First-principles data

Cd4MgS4Te (I-4m2) was studied in PET-MAD-S 1.6 (machine-learned potential) (remark: without LO-TO splitting), where its ω$_{max}$(Γ) equals 340 cm^-1.
Within DFT-PBEsol, GaGe$_3$C$_3$N (Pm, #6) (remark: without LO-TO splitting) is found to have an ω$_{max}$(Γ) of 769 cm^-1.